Calculated properties

Compound  Space group  Case  Theory  Remark  Surface formation energy [J/m²]
UCuBi₂(100) surface  P4/nmm  6.8-Å-thick slab  r2SCAN  not the ground state; doubtful: it includes the strain energy of another functional's geometry  0.6